According to rev-vdW-DF2, the TS for N penetration into the Al/Sc-terminated Al₃Sc(111) surface (adsorbed nitrogen at 4.6 atoms per nm² (4 per cell), only the most loosely bound atom going subsurface, between its most favorable sites on the surface and at most 2.15 Å below it) has a lower transverse-mode frequency of nitrogen in the rigid-lattice approximation of 493 cm-1 and a frequency ν of the stiffer of the two N vibrations perpendicular to the diffusion path, host held fixed of 634 cm-1.
According to rev-vdW-DF2, the transition state for diffusion of N into the Rh(110) surface (1.6 N atoms/nm², between its most stable site up to 2.15 Å deep and that 2.15 to 4.3 Å deep) (remark: run without spin, though it may be magnetic) has a lower transverse-mode frequency of nitrogen in the rigid-lattice approximation of 593 cm-1 and a frequency ν of the stiffer of the two N vibrations perpendicular to the diffusion path, host held fixed of 776 cm-1.